compound  symmetry  system  theory  remark  WF [eV]
VMnYSi2(100) slab  I-4m2  7.6 Å thick film  PBEsol  doubtful  4.16
CuMoTi(100) slab  P4/nmm  4.7 Å thick film  HSE06  -  3.76
IrRu3(10-10) slab  P6_3/mmc  9.3 Å thick film  HSE06  -  5.07
InAgCa2  -  (100) slab, slab thickness ca. 10 Å, Miller indices {110} in the underlying cubic lattice, Sr substitution at the outermost Ca positions  PBEsol  -  2.90
Ta5Ru  P4/mmm  (110) surface, 6.8 Å film  HSEsol+SOC  -  4.81
Au3Pt2(10-11) slab  R-3m  9.8 Å thick film  HSE06  -  5.34
SnAuSc  -  (10-10) slab, around 8 Å in thickness, indices relative to the ordered structure's axes, outermost Au exchanged for Ag  r2SCAN  -  4.41
FeNi  -  (110) slab, slab thickness ca. 10 Å, Miller indices {110} in the underlying cubic lattice, Mo substitution at the outermost Fe positions  PBEsol  -  4.21
V5TaC4  -  (100) slab, around 12 Å in thickness, indices relative to the ordered structure's axes, outermost V exchanged for W  HSE06  -  4.34
Zn2Rh3Zr(10-10) slab  P-3m1  3.8 Å thick film  PBEsol  -  4.15
RuCeSi3(100) slab  I4mm  8.3 Å thick film  HSE06  -  4.19
Ga2PdIrSr(100) slab  P4/nmm  8.7 Å thick film  PBEsol  -  3.80
LaZnSi  I41md  (110) surface, 7.5 Å film  r2SCAN  -  3.37
Mo2TaS6  -  neutral point defect V_{Mo} (site 1 of 2) in a sheet, 27 atoms/cell  MS-PBEl  -  5.84
CrMn2GeN(100) slab  I4/mcm  5.2 Å thick film  PBEsol  -  3.88
Bi2Ca3NaH(100) slab  Immm  6.9 Å thick film  r2SCAN  -  3.47
PdTiSi(010) slab  Pnma  7.5 Å thick film  HISS+SOC  -  4.48
RhTi2Si2(100) slab  P4/mbm  12.2 Å thick film  HSE06  -  4.11
Au5Cu6Zn  Immm  (001) surface, 11.8 Å film  r2SCAN  -  4.79
Zr4MnRh3  P4/mmm  (110) surface, 4.6 Å film  r²SCAN+rVV10  -  3.75
NbScB3(001) slab  Cmcm  6.2 Å thick film  r2SCAN  -  3.70
Ga2ZnMgSr(100) slab  I-4m2  8.7 Å thick film  r2SCAN  -  3.52
In2Mg4N(110) slab  I4_1/amd  7.7 Å thick film  HISS  -  3.65
AlZnPd2Sr(100) slab  I-4m2  8.3 Å thick film  r²SCAN+D3(BJ)-ATM  -  3.73
RuV2  -  (0001) slab, slab thickness ca. 13 Å, Miller indices {111} in the underlying cubic lattice, Cr substitution at the outermost V positions  vdW-DF3-opt2  -  4.67
ZnMg4Ca2  -  (0001) slab, around 15 Å in thickness, indices relative to the ordered structure's axes, outermost Mg exchanged for Cd  HSE06  -  4.01
CuAuYSi2(100) slab  I-4m2  8.1 Å thick film  r2SCAN  -  4.07
CuHf6Te2  -  (10-10) slab, around 13 Å in thickness, indices relative to the ordered structure's axes, outermost Hf exchanged for Zr  PBEsol  doubtful: the cells may be in different spin or electronic states, so their differences needn't come from the stated change  3.61
Fe3B(010) slab  Pnma  6.5 Å thick film  PBEsol  -  4.00
GaFe5Ti4(101) slab  P4/mmm  5.7 Å thick film  r²SCAN+rVV10  doubtful  3.78
Al3NbTi2(10-10) slab  P-3m1  7.8 Å thick film  optB88-vdW  -  3.84
PtTaS2Se2  -  point defect Cl_{Se} (next to 2 Pt and 1 Ta) in a sheet, Cl doping level: 6.25%  SOGGA  -  4.76